Computed values

crystal; system; theory; remark; log10 of the uptake rate on Ru(0001) over that on H-terminated cristobalite (150 °C); log10 of the uptake rate on Ru(0001) over that on H-terminated cristobalite (250 °C); log10 of the uptake rate on Ru(0001) over that on H-terminated cristobalite (350 °C)
bare Ru(0001) versus α-cristobalite SiO2(101) with 4.9 Si-H per nm²; initial uptake of RuO4 with no inhibitor, at 10 Pa precursor; transition-state theory on r2SCAN+rVV10 (no better than guessing on published processes); "this method missed its lab check on sticking probabilities; first steps on ideal surfaces, not a film's selectivity; this approach missed its lab check on selectivity; uptake on H-terminated cristobalite may be too low; uptake on Ru(0001) may be too high"; 5.1; 4.8; 4.5